Simulation summary

At the PBEsol level, In2Hf2O7 (#12) shows a median of the optical transition energies of 8.248 eV. According to PBEsol, CuAlSe2 (#194) has a median of the optical transition energies of 4.806 eV. At the WC level, K5H4Br (#166) shows a median of the optical transition energies of 6.665 eV. At the DD-PBE0 level, YBiC3N6 (#8) shows a median of the optical transition energies of 6.779 eV. According to HSE06+BSE, alpha-TeO2 (ε_biax = +2% in the (001) plane) has a median of the optical transition energies of 5.676 eV. According to PBEsol, ordered Mg0.2Cd0.4Zn0.4O (#119) (ε_biax = +1.6% in the (001) plane) has a median of the optical transition energies of 4.037 eV, a strain energy per atom of 1.418 meV atom⁻¹ and a mean in-plane stress σ∥ (positive = tensile) of 1.077 GPa. According to PBEsol, ZnGeP2 (#43) has a median of the optical transition energies of 3.889 eV. According to r2SCAN, BeCd2Te3 (#36) has a median of the optical transition energies of 4.774 eV. According to TASK, ordered Si0.5Sn0.5 (#186) has a median of the optical transition energies of 4.008 eV. At the G0W0+BSE level, InNbO4 (P2/c) (+1.5% uniaxial strain along [010], other dimensions held) shows a median of the optical transition energies of 8.028 eV. At the mTASK level, B5AlN4Sb2 (R3) shows a median of the optical transition energies of 5.884 eV. At the N12 level, PtTl2F6 (#164) shows a median of the optical transition energies of 6.581 eV.